Computed values

Nb at the (530)[001] Σ17 symmetric tilt GB in bcc Mo, one impurity atom per 0.87 nm² / RPBE (remark: only its sign in r2SCAN was checked against measurements) / change in ideal work of separation per segregant atom, Rice-Wang thermodynamic model, segregant at its most favourable site on either fracture surface (negative if embrittling): 0.02 eV
C at the coincidence interface of Mo(110) with Ta-terminated WC-type TaN(0001), one solute atom per 1.05 nm², matched at 15:14 surface cells, rotated by 0.4°, TaN strained by 1.4% and -0.7% / PBEsol (remark: the same calculation in r2SCAN missed its lab check; an idealized interface, with no sites tried inside the TaN) / Δ(2γ_int) per solute atom in the Rice-Wang model, solute on the Mo fracture surface (negative = embrittling): 0.67 eV
Ru-doped Cu Σ5 (210)[001] symmetric tilt grain boundary (fcc), one impurity atom per 0.86 nm² / r2SCAN (remark: only its sign was checked against measurements) / change in ideal work of separation per segregant atom, Rice-Wang thermodynamic model, segregant at its most favourable site on either fracture surface (negative if embrittling): -0.04 eV / areal change in separation energy caused by the solute, for the most favorable site on either fracture surface: -0.01 J/m2
substitutional Cl on the Si sublattice at the (211) twin boundary in C11b MoSi2, one impurity atom per 0.85 nm² / r2SCAN (remark: not checked against measurements) / change in ideal work of separation per segregant atom, Rice-Wang thermodynamic model, segregant at its most favourable site on either fracture surface (negative if embrittling): -3.69 eV / areal change in separation energy caused by the solute, for the most favorable site on either fracture surface: -0.69 J/m2 / solute segregation energy to the free surface of MoSi2, substitutional bulk reference, most favourable site on either fracture surface (negative favours segregation): -5.47 eV
Rh (fcc) sigma-3 (111)[1-10] symmetric tilt grain boundary containing P, one impurity atom per 0.75 nm² / r2SCAN (remark: only its sign was checked against measurements; the host has moments that may be an artifact) / change in ideal work of separation per segregant atom, Rice-Wang thermodynamic model, segregant at its most favourable site on either fracture surface (negative if embrittling): -1.81 eV / areal change in separation energy caused by the solute, for the most favorable site on either fracture surface: -0.39 J/m2
oxygen at the coincidence-site-lattice interface between copper (111) and tantalum-terminated rock-salt TaN(111), 1 solute per 0.72 nm², 13:9 surface unit cell match, twist angle 13.9°, TaN strain -2.3% and -2.3% / RPBE (remark: the same calculation in r2SCAN missed its lab check; an idealized interface, with no sites tried inside the TaN; the partner has distorted; the conductor would break within itself first) / Δ(2γ_int) per solute atom in the Rice-Wang model, solute on the Cu fracture surface (negative = embrittling): 1.03 eV
P in place of an interfacial Ni atom in the NiAl(110)/Ru(0001) coincidence cell, areal solute density 1/0.93 nm⁻², commensurate 8:15 surface cells, θ = 30°, ε(Ru) = -0.2%, -2.2% / RPBE (remark: the same calculation in r2SCAN missed its lab check; an idealized interface, with no sites tried inside the Ru; the conductor would break within itself first) / solute-induced change in the work of separation per solute atom in the Rice-Wang model, solute on the NiAl side after fracture (negative = embrittling): 0.30 eV
Σ3 (112)[1-10] symmetric tilt CSL boundary in CsCl-type RuAl with Al substituted by Ta, one impurity atom per 0.87 nm² / RPBE (remark: not checked against measurements) / change in ideal work of separation per segregant atom, Rice-Wang thermodynamic model, segregant at its most favourable site on either fracture surface (negative if embrittling): 0.13 eV
thorium segregated at the Ir(111)∥TiN(001) coincidence interface, 1 solute per 1.02 nm², 16:11 surface unit cell match, twist angle 4.3°, TiN strain 3.6% and 0.3% / PBEsol (remark: the same calculation in r2SCAN missed its lab check; an idealized interface, with no sites tried inside the TiN) / solute-induced change in the work of separation per solute atom in the Rice-Wang model, solute on the TiN side after fracture (negative = embrittling): 3.43 eV
C interstitial at the coincidence-lattice interface between RuAl(110) and Ti(0001), areal solute density 1/1.26 nm⁻², commensurate 10:18 surface cells, θ = 5.3°, ε(Ti) = -2.2%, -4.2% / PBEsol (remark: the same calculation in r2SCAN missed its lab check; an idealized interface, with no sites tried inside the Ti; a lower, rearranged form isn't counted; the conductor would break within itself first) / Δ(2γ_int) per solute atom in the Rice-Wang model, solute on the Ti fracture surface (negative = embrittling): 0.02 eV
Cu(111)/double-layer graphene coincidence interface containing S, 1 solute atom/0.66 nm², supercell matching 12:13 surface cells, rotation θ = 16.1°, ε(graphene) = -1.5%, -1.5% / r²SCAN+rVV10 (remark: the same calculation in r2SCAN missed its lab check; an idealized interface, with no sites tried inside the graphene) / change in ideal cleavage energy per impurity atom with the impurity staying on graphene (Rice–Wang, negative if weakening): 3.55 eV / change in the work of separation per area (solute on the graphene fracture surface): 0.86 J/m²
Cu substituting for Al at the Σ5 (310)[001] symmetric tilt grain boundary in L12 Al3Sc, one solute atom per 1.06 nm² / RPBE (remark: not checked against measurements) / change in ideal work of separation per segregant atom, Rice-Wang thermodynamic model, segregant at its most favourable site on either fracture surface (negative if embrittling): 0.38 eV
Ti at the coincidence interface of Mo(001) with TiN(001), one solute atom per 0.79 nm², matched at 8:9 surface cells, rotated by 45°, TiN strained by -0.7% and -0.7% / PBEsol (remark: the same calculation in r2SCAN missed its lab check; an idealized interface, with no sites tried inside the TiN) / Δ(2γ_int) per solute atom in the Rice-Wang model, solute on the Mo fracture surface (negative = embrittling): -0.03 eV
B at the coincidence interface of Mo(110) with Ru(0001), one solute atom per 1.05 nm², matched at 15:16 surface cells, rotated by 24.7°, Ru strained by 3% and 0.9% / r2SCAN (remark: this method missed its lab check; an idealized interface, with no sites tried inside the Ru) / Δ(2γ_int) per solute atom in the Rice-Wang model, solute on the Ru fracture surface (negative = embrittling): -0.11 eV / segregation-induced change in ideal work of fracture per unit area, solute ending up on the Ru fracture surface: -0.02 J/m2
Ta at the Ru(0001)/O-terminated α-quartz SiO2(0001) coincidence interface, 1 solute per 0.82 nm², 13:4 surface unit cell match, twist angle 13.9°, SiO2 strain -0.9% and -0.9% / PBEsol (remark: the same calculation in r2SCAN missed its lab check; an idealized interface, with no sites tried inside the SiO2; a lower, rearranged form isn't counted; the fracture surfaces are metastable; the bare oxygen-rich face may have a lower form) / Δ(2γ_int) per solute atom in the Rice-Wang model, solute on the Ru fracture surface (negative = embrittling): 1.72 eV
oxygen at the (10-12)[1-210] symmetric tilt grain boundary in hcp titanium, one impurity atom per 0.81 nm² / RPBE (remark: only its sign in r2SCAN was checked against measurements; the host has moments that may be an artifact) / change in ideal work of separation per segregant atom, Rice-Wang thermodynamic model, segregant at its most favourable site on either fracture surface (negative if embrittling): -0.12 eV
Pd at the coincidence interface of Cu(111) with β-Si3N4(0001), one solute atom per 0.50 nm², matched at 9:1 surface cells, rotated by 0°, Si3N4 strained by -0.3% and -0.3% / RPBE (remark: the same calculation in r2SCAN missed its lab check; an idealized interface, with no sites tried inside the Si3N4; the conductor would break within itself first; the fracture surfaces are metastable) / Δ(2γ_int) per solute atom in the Rice-Wang model, solute on the Cu fracture surface (negative = embrittling): 0.06 eV
substitutional C on Si sites at the (011) twin boundary of C54-TiSi2, one impurity atom per 1.13 nm², a being the shortest cell edge and c the longest / r2SCAN (remark: not checked against measurements; the fracture surfaces are metastable) / change in ideal work of separation per segregant atom, Rice-Wang thermodynamic model, segregant at its most favourable site on either fracture surface (negative if embrittling): -2.06 eV / areal change in separation energy caused by the solute, for the most favorable site on either fracture surface: -0.29 J/m2 / solute segregation energy to the free surface of TiSi2, substitutional bulk reference, most favourable site on either fracture surface (negative favours segregation): -2.59 eV
S substituting for Co at the coincidence interface of B20 CoSi(001) with Ta-terminated WC-type TaN(0001), one solute atom per 1.54 nm², matched at 8:21 surface cells, rotated by 0°, TaN strained by -0.5% and -1.5% / RPBE (remark: the same calculation in r2SCAN missed its lab check; an idealized interface, with no sites tried inside the TaN; the interface was relaxed in a higher electronic state; a lower, rearranged form on a fracture surface isn't counted; the host has moments that may be an artifact; the conductor would break within itself first) / solute-induced change in the work of separation per solute atom in the Rice-Wang model, solute on the TaN side after fracture (negative = embrittling): -4.50 eV
Cu substituting for Co at the coincidence interface of Si-terminated CoSi2(111) with N-terminated WC-type TaN(0001), one solute atom per 0.86 nm², matched at 7:12 surface cells, rotated by 10.9°, TaN strained by -2.2% and -2.2% / RPBE (remark: the same calculation in r2SCAN missed its lab check; an idealized interface, with no sites tried inside the TaN; a lower structure may exist; the clean interface may be only metastable; the conductor would break within itself first; the fracture surfaces are metastable) / solute-induced change in the work of separation per solute atom in the Rice-Wang model, solute on the TaN side after fracture (negative = embrittling): 1.20 eV
silicon at the (10-12)[1-210] symmetric tilt grain boundary in hcp ruthenium, one impurity atom per 0.69 nm² / r2SCAN (remark: only its sign was checked against measurements) / Rice-Wang change in work of separation per solute atom, solute left in its as-cleaved position (negative if embrittling): 0.05 eV / change in work of separation per unit area (solute left in its as-cleaved position): 0.01 J/m2
Pb-doped Σ9 (221)[1-10] symmetric tilt grain boundary of fcc Al, one impurity atom per 0.96 nm² / RPBE (remark: only its sign in r2SCAN was checked against measurements) / change in ideal work of separation per segregant atom, Rice-Wang thermodynamic model, segregant at its most favourable site on either fracture surface (negative if embrittling): -1.40 eV
Ag substituting for Co at the Σ11 (113)[1-10] symmetric tilt grain boundary in fluorite CoSi2, one solute atom per 0.94 nm² / RPBE (remark: not checked against measurements; the fracture surfaces are metastable) / change in ideal work of separation per segregant atom, Rice-Wang thermodynamic model, segregant at its most favourable site on either fracture surface (negative if embrittling): -1.61 eV
Ir (fcc) sigma-3 (112)[1-10] symmetric tilt grain boundary containing Si, one impurity atom per 0.72 nm² / PBEsol (remark: only its sign in r2SCAN was checked against measurements) / Rice-Wang change in work of separation per solute atom, solute left in its as-cleaved position (negative if embrittling): -0.52 eV